According to r²SCAN+rVV10 with HSE06 band edges, N on the S site in Mg₃Se₂S [Cc] (growth conditions giving the lowest defect formation energy) (remark: further charges may be stable) has a formation energy for EF in the middle of the band gap of 1.32 eV.

At the r²SCAN+rVV10 with HSE06 band edges level, La on the Hg site in HgIn₄P₄S [R3m] (growth conditions giving the lowest defect formation energy) shows a formation energy for EF in the middle of the band gap of 1.32 eV.